Zr8B6N4Te (space group P-6m2, hexagonal); r2SCAN meta-GGA; shear modulus 169 GPa; Young's modulus 404 GPa
RbK3Sc36Zr16O8 (space group P-6m2, hexagonal); r2SCAN meta-GGA; shear modulus 43 GPa; Young's modulus 107 GPa
LiCaAlP2 (space group P2/m); r2SCAN meta-GGA; shear modulus 49 GPa; Young's modulus 117 GPa
PdAg3 (space group I4/mmm, tetragonal); r2SCAN meta-GGA; shear modulus 36 GPa; Young's modulus 98 GPa
LiCuO2 (space group P2_1/m, monoclinic); r2SCAN+U; shear modulus 47 GPa; Young's modulus 118 GPa
Cu24Ge7Sb (space group Imm2, orthorhombic); r2SCAN meta-GGA; shear modulus 49 GPa; Young's modulus 131 GPa
Cu3S2 (space group R-3m); DFT (PBEsol); shear modulus 10 GPa; Young's modulus 27 GPa
Cs4TeO5 (space group C2, monoclinic); r2SCAN meta-GGA; shear modulus 11 GPa; Young's modulus 28 GPa
CuInGeS4 (space group I-4, tetragonal); r2SCAN+rVV10; shear modulus 27 GPa; Young's modulus 68 GPa
GaSeI (space group R3m, rhombohedral); r2SCAN+D4; shear modulus 14 GPa; Young's modulus 36 GPa
MgNi8Zn11Ge4 (space group Cm, monoclinic); r2SCAN+rVV10; shear modulus 47 GPa; Young's modulus 126 GPa
Ni6Ag3Cd2In13 (space group Amm2, orthorhombic); r2SCAN meta-GGA; shear modulus 37 GPa; Young's modulus 97 GPa
Sc12Hf11WN24 (space group P-3m1); r2SCAN meta-GGA; shear modulus 182 GPa; Young's modulus 438 GPa
NaTiO(PO4) (space group P21/c); r2SCAN meta-GGA; shear modulus 58 GPa; Young's modulus 146 GPa
Cs4Li4Cu2Ga2Se5S3 (space group P1); r2SCAN meta-GGA; shear modulus 17 GPa; Young's modulus 42 GPa
CsCeZnS3 (space group Cmcm, orthorhombic); r2SCAN meta-GGA; shear modulus 14 GPa; Young's modulus 36 GPa